DFT results

When rhombohedral CoV₂RuO₆ in R3, rhombohedral is calculated with rSCAN (remark: doubtful), the electronic DOS in a window of about ±0.2 eV centered on the Fermi energy is 0.453 states/eV per atom, the spin polarisation near the Fermi level is 99.97 % and the largest local magnetic moment (spin contribution) is 2.523 μ_B.

We ran DFT (LDA) on trigonal VHfSSe₃ in P3m1, trigonal and found that its electronic DOS in a window of about ±0.2 eV centered on the Fermi energy is 0.389 states/eV per atom, its spin polarisation near the Fermi level is 28.20 % and its largest local magnetic moment (spin contribution) is 0.905 μ_B.

When GaBNP in P-6m2 is calculated with rev-vdW-DF2 (remark: doubtful), the electronic DOS in a window of about ±0.2 eV centered on the Fermi energy is 0.236 states/eV per atom.

We ran DFT-PBE on nickeline (NiAs) and found that its electronic DOS in a window of about ±0.2 eV centered on the Fermi energy is 0.556 states/eV per atom and its ⟨vF⟩ is 5.529 10⁵ m/s.

We ran DFT-PBE on an ultrathin sheet of TiSTe (+2% equibiaxial in-plane strain) (remark: doubtful) and found that its electronic DOS in a window of about ±0.2 eV centered on the Fermi energy is 0.360 states/eV per atom.

When rhombohedral Au₅Sn in R32, rhombohedral is calculated with DFT-PBEsol, the electronic DOS in a window of about ±0.2 eV centered on the Fermi energy is 0.258 states/eV per atom.

When tetragonal La₂ScTiO₆ in P4/mmm, tetragonal (at 1.5 GPa) is calculated with DFT-r2SCAN, the electronic DOS in a window of about ±0.2 eV centered on the Fermi energy is 0.358 states/eV per atom and the spin polarisation near the Fermi level is 61.43 %.

We ran LDA (VWN) on PbAlGeH in P3m1 (-1.5% uniaxial strain along [0001]) (remark: doubtful) and found that its electronic DOS in a window of about ±0.2 eV centered on the Fermi energy is 0.116 states/eV per atom.

When a sheet of Mo3SnTe8 is calculated with DFT-r2SCAN, the electronic DOS in a window of about ±0.2 eV centered on the Fermi energy is 0.385 states/eV per atom.

When rhombohedral Li₂Zn in R3m, rhombohedral is calculated with DFT-PBE, the electronic DOS in a window of about ±0.2 eV centered on the Fermi energy is 0.404 states/eV per atom and the ⟨vF⟩ is 8.063 10⁵ m/s.

When tetragonal HfAgGa₂ in P4/mmm, tetragonal (ε_biax = -3% in the (001) plane) is calculated with DFT-r2SCAN, the electronic DOS in a window of about ±0.2 eV centered on the Fermi energy is 0.302 states/eV per atom, the ⟨vF⟩ is 7.491 10⁵ m/s and the average of the two in-plane principal stresses (tension taken as positive) is -6.635 GPa.

We ran WC on B2 YZn in Pm-3m and found that its electronic DOS in a window of about ±0.2 eV centered on the Fermi energy is 1.160 states/eV per atom and its ⟨vF⟩ is 2.860 10⁵ m/s.